DFT results

FeRhPdZn in F-43m, (110) surface, 4.2 Å film
functional: PBEsol+SOC
remark: doubtful: it includes the strain energy of another functional's geometry
specific surface energy: 1.85 J/m²

Sc2AlInN4 in Pm
functional: DFT (PBEsol)
calculated band gap Eg: 2.37 eV

Ga2CuAuO4 in No. 187, Pt incorporated on the Cu sublattice, sublattice concentration 1/4
functional: DFT (PBEsol)
remark: doubtful: the moment doesn't fit the electron count, so bands are partly filled on this k-mesh
net spin magnetic moment per cell: 0.827 μ_B
maximum site-projected spin moment: 0.173 μ_B

CoFe3Si4 in No. 146
functional: HSE06 hybrid DFT
density of states N(E) averaged over approximately EF ± 0.4 eV: 0.197 states/eV per atom
degree of spin polarisation around EF: 29.09 %
maximum site-projected spin moment: 1.796 μ_B

In3Pd2, (100)-oriented film, ≈11 Å thick, In → Mg substitution at the outermost In sites
functional: DFT (PBEsol)
average nearest-neighbor distance: 2.686 angstrom
vertical distance between the top and bottom atoms: 9.218 angstrom
nearest-neighbour distance from a substitution site to the rest of the slab: 2.696 angstrom

Ca2Zn2SiGe in P-6m2, (11-20) surface, 8.4 Å film
functional: HSEsol
ionisation energy: 3.84 eV

In5Rh in No. 51
functional: r2SCAN meta-GGA
lattice constant a: 8.905 angstrom
b-axis lattice constant: 4.162 angstrom
c: 7.343 angstrom

AlGa2P2As in No. 156, neutral P-on-As antisite (next to 1 Al and 3 Ga), 36 atoms per supercell
functional: WC
calculated largest spacing between adjacent energy levels near the Fermi level: 1.369 eV
calculated electronic gap between occupied and empty levels: 1.369 eV

ordered Ta0.75Nb0.25 in No. 123, neutral Ta vacancy (next to 4 Nb and 4 Ta), Ta-rich limit, 32-atom supercell
functional: r2SCAN meta-GGA
energy of formation: 2.69 eV

In5Ga2As7 in P1, Te substituting for As (site 7 of 7), 1 in 14
functional: r²SCAN+D3(BJ)-ATM
remark: doubtful
energy of substitution: 0.63 eV

Pd3TeSe3 in Cm
functional: r2SCAN meta-GGA
bulk modulus B: 75 GPa

ordered In0.5Al0.5Se(100) in No. 2, 14.8 Å slab
functional: DFT (PBEsol)
conduction band minimum below the vacuum level: 3.92 eV

Sn3CuAuCo(10-10) in No. 164, 3.5 Å slab
functional: r2SCAN meta-GGA
WF: 4.53 eV

SnSb2Te4 in No. 166, Pt incorporated on the Sb sublattice, sublattice concentration 1/8
functional: r2SCAN meta-GGA
remark: doubtful: it includes the strain energy of another functional's geometry
energy of substitution: 0.53 eV

ZnCdMg2O4 in No. 115, Ga incorporated on the Zn sublattice, sublattice concentration 1/8
functional: HSE06 hybrid DFT
remark: doubtful: it includes the strain energy of another functional's geometry
energy of substitution: -0.37 eV

AlFe2Cr in No. 123, W incorporated on the Cr sublattice, sublattice concentration 1/8
functional: DFT (PBEsol)
lattice constant a: 2.771 angstrom
c: 5.774 angstrom
average nearest-neighbor distance at the 8-coordinate dopant site: 2.430 angstrom
per-atom volume change ΔV/V0: 1.559 %